With r2SCAN with HSE06 band edges, we obtain for GaSb(110) covered by W (remark: this method failed a lab check: a barrier's change between two contacts on one III–V crystal; this method failed a lab check: a barrier's change between two nitrides or other such compounds on Si or Ge) an n-SBH of 0.15 eV and a p-SBH of 0.39 eV.
With r2SCAN+rVV10, we obtain for the Zn(0001)–YF3(010) (β-YF3 structure) interface (remark: this method failed a lab check: a work of adhesion's change between two substrates) a work of separation of 0.31 J/m^2, an interfacial work of adhesion (bounded above by 2γ of the metal) of 0.31 J/m^2 and an equilibrium wetting angle θeq of 117 °.